Calculated properties

crystal & symmetry & system & method & result \\
\hline
La2IrRhB2N2 & P-4m2 & (001) surface, 15.0 Å film & r²SCAN & density of states within about 0.2 eV of the Fermi level 0.228 states/eV per atom \\
(010)-oriented Ge$_{2}$Sb$_{2}$SeTe$_{4}$ surface & Cm, No. 8 & 5.9-Å-thick slab & r2SCAN+rVV10 & ionization potential 4.79 eV \\
Hf$_{2}$TaAlC$_{3}$ & R3m, No. 160 & neutral vacancy on the Hf sublattice (VHf) (site 2 of 2), 28-atom simulation cell, with respect to the elemental phases & PET-OMat-S (machine-learned potential) & defect formation energy 7.02 eV \\
(110)-oriented MnCo$_{4}$Pd surface & P2/m, No. 10 & 8.9-Å-thick slab & r²SCAN & work function 4.33 eV \\